First-principles data

- VW3S8 (space group Pmm2): GFN1-xTB (tight binding) bulk modulus 56 GPa
- ZnO (space group P63mc): rigid-ion Morse (force field) bulk modulus 152 GPa; vs measured: ZnO (wurtzite, P63mc): bulk modulus = 139.4 GPa
- Cu2P2S7 (space group C2/m): MACE-MPA-0 (machine-learned potential) (remark: doubtful: it relaxed to a cell whose proportions differ from the given one's by over 8%) bulk modulus 29 GPa
- Al2Y2La2O9 (space group P3m1): MACE-MPA-0 (machine-learned potential) (remark: without LO-TO splitting) top optical phonon 686 cm-1
- ZB InP, +0.5% (001) biaxial strain: MACE-MPA-0 (machine-learned potential) energy relative to the unstrained cell 0.333 meV/atom, mean in-plane stress, positive in tension 0.398 GPa
- GaSr6N5 (space group P63/mcm): optB88-vdW mean electron mass 0.35 m_e
- Co7Mo3Nb2Al (space group R3m): DFT-PBEsol density 9.328 g/cm³, mean distance to the nearest neighbour 2.442 Å, lattice constant a 4.727 Å, lattice constant c 25.20 Å, mean distance from the Al site to its 16 nearest neighbours 2.761 Å
- Ni3Hf2Si4 (space group Cmce), +3% (001) biaxial strain: DFT-PBEsol volume 13.7 Å³/atom
- WIn8SSe6 (space group P3m1): rev-vdW-DF2 (remark: doubtful: it includes the strain energy of another functional's geometry) energy of formation -0.20 eV/atom
- Sn4PbS5 (space group I4/mmm): PET-OMat-S (machine-learned potential) volume 25.4 Å³/atom
- Fe2BiScO6 (space group R3), spins antiparallel between neighbouring (0001) planes: vdW-DF-cx net moment 0.00 μB/atom
- Ir4V4La3 (space group I-43m): DFT-PBE volume 21.0 Å³/atom